DFT results

PBE predicts that Cs4HFI2 (Cmmm) (remark: doubtful: the cell and its end members may not have kept one structure) has an energy of mixing from Cs2FI and Cs2HI in the P4/mbm structure of 1.084 meV/atom.